First-principles data

compound & symmetry & case & method & remark & result \\
\hline
Ni$_2$Ge & P6$_3$/mmc & - & SCAN & - & density of electronic states g(E) within roughly 0.2 eV on either side of the Fermi level 0.571 states/eV per atom \\
L12 Cu$_3$Al & Pm$\bar{3}$m & - & WC & - & density of electronic states g(E) within roughly 0.2 eV on either side of the Fermi level 0.304 states/eV per atom; Fermi-surface average of v$_F$ 10.31 10⁵ m/s \\
Pb3Si3C2 & P3m1 & - & LDA & - & density of electronic states g(E) within roughly 0.2 eV on either side of the Fermi level 0.401 states/eV per atom \\
AuAlPI & R3m & on the lattice of AuAlPBr & rev-vdW-DF2 & - & density of electronic states g(E) within roughly 0.2 eV on either side of the Fermi level 0.395 states/eV per atom; Fermi-surface average of v$_F$ 4.856 10⁵ m/s \\
WTaGe$_2$Si$_2$ & P4/mmm & - & r²SCAN & - & density of electronic states g(E) within roughly 0.2 eV on either side of the Fermi level 0.218 states/eV per atom \\
TaMoSb$_2$Cl$_2$ & P$\bar{6}$m2 & - & r2SCAN+rVV10 & - & density of electronic states g(E) within roughly 0.2 eV on either side of the Fermi level 0.571 states/eV per atom \\
TaTiO4 & Cmmm & - & PBEsol & - & density of electronic states g(E) within roughly 0.2 eV on either side of the Fermi level 0.541 states/eV per atom; spin polarization around the Fermi energy 40.87 %; max. atomic spin moment m$_s$ 0.429 μB \\
Fe$_3$Co & Cmmm & - & PBE & - & density of electronic states g(E) within roughly 0.2 eV on either side of the Fermi level 0.713 states/eV per atom; Fermi-surface average of v$_F$ 3.610 10⁵ m/s; spin polarization around the Fermi energy -16.85 %; max. atomic spin moment m$_s$ 2.518 μB \\
TaCd3 & Pm-3m & -0.5% biaxial strain in the (001) plane & PBE & - & density of electronic states g(E) within roughly 0.2 eV on either side of the Fermi level 0.390 states/eV per atom; Fermi-surface average of v$_F$ 5.106 10⁵ m/s; ΔE vs. the undeformed cell 0.585 meV atom⁻¹; average in-plane stress (tensile positive) -0.710 GPa \\
K$_2$MoCl$_6$ & Fm$\bar{3}$m & - & PBEsol & - & density of electronic states g(E) within roughly 0.2 eV on either side of the Fermi level 0.542 states/eV per atom; spin polarization around the Fermi energy 100 %; max. atomic spin moment m$_s$ 1.560 μB \\
IrPdGe & P4/nmm & - & r²SCAN & - & density of electronic states g(E) within roughly 0.2 eV on either side of the Fermi level 0.625 states/eV per atom \\
Mo$_3$Fe$_3$AlGe & Pm & biaxial ε$_∥$ = +1.6%, (010) plane & PBE & - & density of electronic states g(E) within roughly 0.2 eV on either side of the Fermi level 0.740 states/eV per atom; spin polarization around the Fermi energy -4.43 %; max. atomic spin moment m$_s$ 2.211 μB; ΔE vs. the undeformed cell 6.187 meV atom⁻¹; average in-plane stress (tensile positive) 4.654 GPa \\
MnS & P6$_3$/mmc & under an applied pressure of 10 GPa & LDA & doubtful & density of electronic states g(E) within roughly 0.2 eV on either side of the Fermi level 0.307 states/eV per atom \\
V6GaPb & Pm-3 & - & PBE & - & density of electronic states g(E) within roughly 0.2 eV on either side of the Fermi level 1.629 states/eV per atom; spin polarization around the Fermi energy -26.78 %; max. atomic spin moment m$_s$ 0.230 μB \\
KAu$_2$BN$_2$ & I4/mmm & - & rSCAN & - & density of electronic states g(E) within roughly 0.2 eV on either side of the Fermi level 0.306 states/eV per atom \\
TaNbMo$_2$ & Pmmm & strained +3% in shear between [010] and [001] & LAK & - & density of electronic states g(E) within roughly 0.2 eV on either side of the Fermi level 0.734 states/eV per atom; Fermi-surface average of v$_F$ 6.183 10⁵ m/s; ΔE vs. the undeformed cell 4.896 meV atom⁻¹; shear stress 2.893 GPa \\
In$_4$N$_3$As & Pmm2 & under an applied pressure of 20 GPa & PBE & - & density of electronic states g(E) within roughly 0.2 eV on either side of the Fermi level 0.098 states/eV per atom \\
gamma-Nb$_4$N$_3$ & I4/mmm & - & PW91 & - & density of electronic states g(E) within roughly 0.2 eV on either side of the Fermi level 0.411 states/eV per atom \\
IrCuAl & C2/m & at 8 GPa & PBE+SOC & - & density of electronic states g(E) within roughly 0.2 eV on either side of the Fermi level 0.508 states/eV per atom \\
Zn3GaN & Pm-3m & - & LDA & - & density of electronic states g(E) within roughly 0.2 eV on either side of the Fermi level 0.490 states/eV per atom \\
WNbSe$_2$Te$_2$ & P3m1 & - & optB88-vdW & - & density of electronic states g(E) within roughly 0.2 eV on either side of the Fermi level 0.586 states/eV per atom \\
CaPb$_2$ & P6$_3$/mmc & biaxial ε$_∥$ = -2%, (0001) plane & r²SCAN & - & density of electronic states g(E) within roughly 0.2 eV on either side of the Fermi level 0.418 states/eV per atom; ΔE vs. the undeformed cell 9.065 meV atom⁻¹; average in-plane stress (tensile positive) -2.173 GPa \\
InNaO & P4/mmm & - & PBEsol+SOC & - & density of electronic states g(E) within roughly 0.2 eV on either side of the Fermi level 0.224 states/eV per atom \\
Lu2ScNb & Pmm2 & - & rVV10 & - & density of electronic states g(E) within roughly 0.2 eV on either side of the Fermi level 1.155 states/eV per atom; Fermi-surface average of v$_F$ 2.373 10⁵ m/s \\